SiBr4 on clean Rh(111), 1.01 intact molecules per nm²; rev-vdW-DF2 (remark: at best metastable, as a reacted form is lower in r2SCAN+rVV10); shortest bond from adsorbate Br to surface Rh 2.62 Å